Computed values

When CsW3Br3Cl4 (P-31c) is calculated with HSE06 hybrid DFT, the theoretical band gap is 4.2 eV.